We ran r²SCAN on tetragonal VMnPd14 [P4/mmm] and found that its E_form is -0.2 eV atom⁻¹.
We ran r²SCAN on WFeCo [Imma] and found that its absolute value of the spin moment μS at the Fe site (SOC included) is 2.53 Bohr magnetons, its absolute value of the spin moment μS at the Co site (SOC included) is 1.67 Bohr magnetons and its net spin magnetisation including spin-orbit coupling is 4.04 μB per formula unit.